Computed values

## CuPdRhTi in Pmmm
r²SCAN results
phonon energy below which half of the resistivity at 77 K lies: 19 meV

## Al3GaP4 in P-43m
r²SCAN results
strongest infrared line: 439 cm-1
strongest infrared line's intensity: 3308 km/mol
total infrared intensity: 3703 km/mol
highest polar longitudinal frequency: 488 cm-1

## MgO7S2 in P-1, negative charge carriers (e⁻)
r2SCAN + spin-orbit coupling results
highest power factor over relaxation time (300 K): 3.3 ×10¹⁰ W/(m K² s)
highest power factor over relaxation time (600 K): 9.1 ×10¹⁰ W/(m K² s)
highest power factor over relaxation time (900 K): 16 ×10¹⁰ W/(m K² s)

## Ag2Se2SnTe in Cmc2_1
r2SCAN+rVV10 results
remark: without LO-TO splitting
top optical phonon: 245 cm⁻¹

## EuAl2Se4 in Cccm
r2SCAN+rVV10 results
rms displacement at 298 K (Se, a): 0.095 Å
rms displacement at 298 K (Se, b): 0.107 Å
rms displacement at 298 K (Se, c): 0.105 Å

## CoO8P2Sr in C2/m
r2SCAN+U results
volume: 11.9 Å³ per atom

## BBe2F2O3Rb in R32
r²SCAN results
isochoric specific heat at 298 K: 0.697 J/(g K)

## BaCu2Te2 in Pnma
r2SCAN+rVV10 results
highest phonon frequency: 174 cm-1
highest longitudinal phonon frequency at gamma: 173 cm-1
mean phonon frequency: 103 cm-1
Debye temperature of the mean phonon frequency: 197 K
widest phonon gap: 0 cm-1
zero point energy: 19.1 meV/atom

## MgO8Zn7 in Cm
r²SCAN results
band gap's slope at 300 K: -0.37 meV/K
band gap's zero point shift: -262 meV
band gap's shift at 300 K: -318 meV
band gap's change from 0 to 300 K: -56 meV
mean electronic permittivity: 4.10

## BiPSnSr2 in P2_1/m
r2SCAN and r2SCAN+rVV10 results
highest polar longitudinal frequency: 315 cm-1

## BeS in P6_3mc
r²SCAN results
elastic constant (C11): 197 GPa
elastic constant (C12): 56.4 GPa
elastic constant (C13): 39.1 GPa
elastic constant (C33): 215 GPa
elastic constant (C44): 62.2 GPa

## Br6Cs2U in Fm-3m
r2SCAN+U and HSE06 results
static permittivity: 6.8